DFT results

Si: silicon with 2 B added and 3 Si removed, structure 1c20d2
functional: PBEsol
energy relative to the initial configuration: 0.12 eV